Ga2AlP3 (space group Imm2, #44) by revTPSS → calculated bandgap 1.63 eV
ordered PbS0.25Se0.75 (space group P-6m2, #187) by r²SCANh → calculated bandgap 1.92 eV
B3P2Sb (space group Cmc2_1, #36), cell parameters taken from B3P2As by DFT (LDA) → calculated bandgap 0.19 eV
Al3PAsSb (space group Cm, #8) by DFT-PBEsol → calculated bandgap 0.57 eV
WMo3S3Te5 (space group Pm, #6), pressurized to 3 GPa by PBE0@PBE → calculated bandgap 1.57 eV
Ta3VO10 (space group Pm, #6), -1.5% isotropic strain within the (001) plane by DFT-PBEsol → calculated bandgap 1.55 eV
moissanite-6H (SiC), P63mc symmetry prior to optimization by hybrid DFT (HSE06) → calculated bandgap 2.97 eV; vs measured: band gap = 2.86 eV (α (mainly 6H), 298 K)
W3Al5 (space group P4/mmm, #123) by DFT-PBEsol → calculated bandgap 0.00 eV
K2ZnZrO4 (space group F-43m) by PBE+U → calculated bandgap 2.10 eV
Al3As2Sb (space group P3m1, #156) by GW (G0W0 from PBE) → calculated bandgap 1.37 eV
Al2BAs3 (space group P3m1) by hybrid DFT (HSE06) → calculated bandgap 1.02 eV
Bi5SbSe3Te3 (space group P3m1, #156) by r²SCAN+rVV10 → calculated bandgap 0.00 eV